Q: What does HSE give for a La(Mg) center in MgSe8Zn7 (F-43m) (alloy with an ordered atomic arrangement)?
A: The shortest La–Se separation, defect charge +1 is 2.79 Å and the Δr(La) from the lattice site, q = +1 is 0.77 Å.